| formula | symmetry | case | theory | remark | result |
|---|---|---|---|---|---|
| CoI3 | C2/m | +0.8% uniaxial strain along [010] | rev-vdW-DF2 | doubtful | harmonic mean of the directional hole effective masses 1.453 mₑ |
| CdTa2O6 | C2/m | - | LDA | doubtful: it includes the strain energy of another functional's geometry | formation energy -2.77 eV atom⁻¹ |